Calculated properties

We ran rev-vdW-DF2 on the reaction SiCH3* + H* → CH4* + Si* on Ni/Si-terminated NiSi(010) (axes b < a < c) (remark: this method missed its lab check) and found that its activation barrier from reactants adsorbed at infinite separation is 1.99 eV.

When an O atom (bonded to 1 In and 3 Zn; 3.81 Å from the defect) at an O vacancy (charge +2; the missing O was bonded to 2 In and 2 Zn; nearest metals In at 2.4 Å, In at 2.4 Å, Zn at 2.5 Å, Zn at 2.5 Å and Zn at 2.8 Å) in a-In-Zn-O (cation ratio In:Zn = 1:2) is calculated with HSE06 on r²SCAN geometries (remark: such values missed their lab check; a learned potential made the glass; includes a lasting rearrangement of the glass), the electric quadrupole coupling constant C_Q of the O-17 nucleus is -2.21 MHz.

We ran PBEsol ΔSCF on r²SCAN+rVV10 geometries on an F atom (bonded to Si; one of 2 alike) of intact adsorbed SiF4 on monoclinic HfO₂ with a fluorinated (001) face carrying bridging fluorine at an areal density of 7.6 nm⁻² (adsorption density 0.95 nm⁻²) (remark: its lab check passed, but had no case like this; one of several forms of this termination; the surface is metastable, as it has a lower form; at best metastable, as a reacted form is lower) and found that its F 1s core-level binding energy (CLBE, from the surface's pre-adsorption vacuum level, aligned to one measured peak) is 692.10 eV.

When O vacancy in amorphous Ga–Sn–O with a cation ratio Ga:Sn of 1:1 (Fermi energy at E_C, chemical potential set by ½O₂) is calculated with HSE (remark: a learned potential made the glass; not checked against measurements), the site-to-site standard deviation of the formation energy in charge state +2 is 0.86 eV.

We ran optB88-vdW on rev-vdW-DF2 geometries on an ordered monolayer of the phosphonic acid C11H25O4P (R-PO(OH)2 → RPO3H* + ½ H2, R = 11-hydroxyundecyl) on clean NiAl(110) (remark: this kind of calculation missed its lab check) and found that its molecular surface concentration (3.46 or 4.33, whichever has the lower energy per molecule) is 4.33 molecules/nm².

We ran rev-vdW-DF2 on r²SCAN+rVV10 geometries on one triplet O2 molecule in amorphous TiSi₂O₆ network (remark: not checked against measurements; a learned potential made the glass; the search can miss sites where the gas takes an electron or reacts) and found that its energy barrier for permeation from the gas phase to the highest saddle point on the most favourable path through the glass, median across 5 simulation cells is 0.85 eV and its median diffusion activation energy E_D (5 cells, maximum along the most favourable pathway through the glass, measured from the most stable site) is 1.09 eV.

We ran HISS on O_i point defect near the interface of a-SiO₂ on a-InGaZnO₄ (site in a-InGaZnO₄ at 3.7 Å from interface no. 1, bound to 1 O in the +2 state and to 2 Ga plus 1 In in the -2 state) (remark: one site in one model; a metastable level in HSE06; the glass itself may hold the carrier; the defect moves or rebonds away from this site; its depth differs with its charge; the same calculation in HSE06 missed its lab check) and found that its (0/-1) charge transition level above the VBM of amorphous InGaZnO₄ is 2.83 eV.

We ran DD-PBE0 on HSE06 geometries on F on O's site next to a vacancy of Si in ZrSiO4 [I41/amd] (charge 0, spin 1/2, about Cs symmetry, nucleus: Si with 4 O at 1.62 to 1.63 Å, 3.38 Å from the atom with the most spin) (remark: the isotropic part lacks core polarization) and found that its Fermi-contact hyperfine coupling a for silicon-29 is 0.19 MHz and its axial spin-dipolar term b of the ²⁹Si A-tensor (A∥ = a_iso + 2b) is -0.38 MHz.

We ran harmonic transition-state theory on RPBE//rev-vdW-DF2 on the elementary step *CH₃CH₂OH → *CH₃CH₂O + *H on Ru(0001) in the presence of 1.9 adsorbed MeCp per nm² (surface cell area 1.59 nm²) (remark: the reactant is unbound in this method, so this means little) and found that its log10 of the forward rate constant in s⁻¹ at 200 °C is 8.0, its log10 of the forward rate constant in s⁻¹ at 300 °C is 8.9 and its log10 of the forward rate constant in s⁻¹ at 400 °C is 9.5.

We ran r²SCAN+rVV10//rev-vdW-DF2 on SiH2Br2 adsorbed on Mo/Si-terminated tetragonal MoSi2(110) (remark: the same calculation in rev-vdW-DF2 missed its lab check on binding energies; some starts fell apart, so it may be short-lived) and found that its adsorption free energy in the harmonic approximation at 400 °C and 10 Pa is -0.32 eV.

We ran r²SCAN on the germanium–zirconium complex (Ge_Al–Zr_Al) in alpha-Al₂O₃ [R-3c] (charge state -2) (remark: such values missed their lab check) and found that its initial-state O 1s core-level shift (CLS) in binding energy vs. pristine bulk, mean over 3 atoms 2.0 Å from the defect centre is -1.36 eV, its initial-state O 1s core-level shift (CLS) in binding energy vs. pristine bulk, mean over 3 atoms 2.6 Å from the defect centre is -1.05 eV, its initial-state O 1s core-level shift (CLS) in binding energy vs. pristine bulk, mean over 3 atoms 3.3 Å from the defect centre is -0.98 eV, its initial-state O 1s BE shift vs. pristine bulk (one atom, 4.2 Å from defect center) is -0.33 eV and its initial-state O 1s core-level shift (CLS) in binding energy vs. pristine bulk, mean over 3 atoms 6.1 Å from the defect centre is -1.17 eV.

We ran RPBE on r²SCAN geometries on chromium on the niobium site in tetragonal Nb₄N₃ (niobium nitride) [I4/mmm] (lowest-energy inequivalent site, rich limits bounded by the elemental phases or spontaneous vacancy formation, competing compounds not considered) (remark: not checked against measurements) and found that its solution energy of Cr under Nb-rich conditions, relative to bulk Cr is 1.26 eV and its solution energy of Cr under N-rich conditions, relative to bulk Cr is -0.11 eV.

We ran transition-state theory on rev-vdW-DF2 with r²SCAN+rVV10's prefactor on one Al atom adsorbed on Si(111) with each topmost Si atom capped by a single F (remark: the same calculation in r2SCAN+rVV10 missed its lab check on barriers; an idealized termination; only a scale, as the barrier is under 3 kT) and found that its single-path hopping rate in the most favorable direction at 25 °C is 8.2e+11 s⁻¹, its single-path hopping rate in the most favorable direction at 100 °C is 9.8e+11 s⁻¹, its single-path hopping rate in the most favorable direction at 250 °C is 1.2e+12 s⁻¹ and its single-path hopping rate in the most favorable direction at 400 °C is 1.3e+12 s⁻¹.

When O at the site of a nitrogen dangling bond with three Ga neighbours, near the interface of Si₃N₄ grown on the polar faces of GaN (1.1 Å into the GaN from its (000-1) nitrogen-face interface with Si₃N₄ (interface 2)) is calculated with r²SCAN (remark: one site in one model; shallow levels aren't counted), the stable charge state across the GaN band gap is 0.00 e.

When potassium on the indium site in rhombohedral ZnInGaO₄ (zinc indium gallium oxide) [R3m] (ordered host, defect in charge state -2) is calculated with r²SCAN, the smallest eigenvalue of the on-site force-constant matrix of K is 3.7 eV/Å², the K self-force constant in the principal direction of intermediate stiffness is 9.5 eV/Å² and the largest eigenvalue of the on-site force-constant matrix of K is 9.5 eV/Å².

We ran ωB97M-V/SMD//B3LYP-D4 on the reaction of Si(OH)₃-H with aqueous H₃O⁺ that breaks the Si-H bond by acid hydrolysis (plus 3 explicit H2O, etchant conc. 1 M, proceeding associatively) (remark: this method missed its lab check; probably too high, as the hydronium must stay beside the bond) and found that its ΔE_el(separated reactants → reactant complex) is -39.6 kJ/mol, its electronic energy change from the isolated reactants to the first TS (silicon–oxygen bond formation and hydrogen transfer) is 7.0 kJ/mol, its electronic energy of INT1 (adduct) relative to the isolated reactants is -8.3 kJ/mol, its electronic energy ΔE of intermediate 2 (adduct) referenced to the free reactants is 2.7 kJ/mol and its electronic energy of the third transition state relative to the separated reactants (Si-H breaks and 2 H transfers) is 63.3 kJ/mol.